Calculated properties

With r2SCAN meta-GGA, we obtain for monoclinic HgCd$_2$Mg$_2$SeTe$_4$ (space group C2, no. 5) a hole mass (harmonic mean over directions) of 0.313 m_e, a shear modulus (Hill average) of 14.30 GPa, a Young's modulus (Hill average) of 38.47 GPa, an energy of mixing from Cd4HgSeTe4 and Mg4HgSeTe4 in the I-4 structure of 0.695 meV/atom, a Poisson's ratio (Hill average) of 0.345 and a longitudinal speed of sound in a polycrystal of 3.366 km/s.

With SCAN, we obtain for rhombohedral Sr$_2$SiGeH$_{12}$ (space group R-3m, no. 166) a hole mass (harmonic mean over directions) of 0.763 m_e.

With DFT (PBEsol), we obtain for trigonal AlSiO$_3$ (space group P-31m, no. 162) a hole mass (harmonic mean over directions) of 0.822 m_e.

Calculations on triclinic Ba$_2$PN$_3$ (space group P-1, no. 2) with EV93 (remark: doubtful) yield a hole mass (harmonic mean over directions) of 1.972 m_e.

With DFT (PBEsol), we obtain for LiCuAlGaSe4 (space group I-4) (remark: doubtful) a hole mass (harmonic mean over directions) of 0.444 m_e.

Calculations on tetragonal ZnCN$_2$ (space group I-42d, no. 122) with HSE06 hybrid DFT (remark: doubtful) yield a hole mass (harmonic mean over directions) of 2.046 m_e.

Calculations on Mg2AgInS4 (space group Cm) with r2SCAN+D4 (remark: doubtful) yield a hole mass (harmonic mean over directions) of 0.934 m_e.

With HISS, we obtain for tetragonal Al$_2$CaSe$_4$ (space group I422, no. 97) (remark: doubtful) a hole mass (harmonic mean over directions) of 0.913 m_e.

Calculations on tetragonal TaCu$_2$LiS$_4$ (space group P-42m, no. 111) with r2SCAN meta-GGA (remark: doubtful) yield a hole mass (harmonic mean over directions) of 0.985 m_e.

Calculations on orthorhombic ZnCdMgS$_3$ (space group Imm2, no. 44) with LDA+U yield a hole mass (harmonic mean over directions) of 0.463 m_e.

Calculations on trigonal Ta$_3$Sr$_5$SbO$_{15}$ (space group P3m1, no. 156) with r2SCAN meta-GGA yield a hole mass (harmonic mean over directions) of 1.674 m_e.

Calculations on monoclinic Cu$_2$Ba$_2$O$_3$ (space group C2/m, no. 12) with r2SCAN+D4 (remark: doubtful) yield a hole mass (harmonic mean over directions) of 3.897 m_e.

Calculations on tetragonal HgCdMg$_2$Se$_4$ (space group I-4, no. 82) with HLE17 yield a hole mass (harmonic mean over directions) of 0.495 m_e.

With DFT (PBEsol), we obtain for ordered CdS0.2Se0.2Te0.6 (space group Cm, no. 8) a hole mass (harmonic mean over directions) of 0.404 m_e, a shear modulus (Hill average) of 14.91 GPa, a Young's modulus (Hill average) of 40.36 GPa, a Poisson's ratio (Hill average) of 0.353 and a longitudinal speed of sound in a polycrystal of 3.398 km/s.

With DFT (PBEsol), we obtain for CsRbOsO4 (space group I-4) (remark: doubtful) a hole mass (harmonic mean over directions) of 6.469 m_e.

Calculations on monoclinic V$_2$Se$_3$SH$_2$ (space group Pm, no. 6) with vdW-DF2 yield a hole mass (harmonic mean over directions) of 1.586 m_e, a median energy of the optical transitions of 2.878 eV and an energy of mixing from VSe2H and VS2H in the R3m structure of -0.917 meV/atom.